* Ti<sub>3</sub>SiO<sub>8</sub> [P-4m2, No. 115]: SevenNet-0 (machine-learned potential) energy of mixing from SiO2 and TiO2 in the I-42d structure -5.063 meV/atom
* TiSi3O8 [P-4]: LDA energy of mixing from SiO2 and TiO2 in the I-42d structure 15.54 meV/atom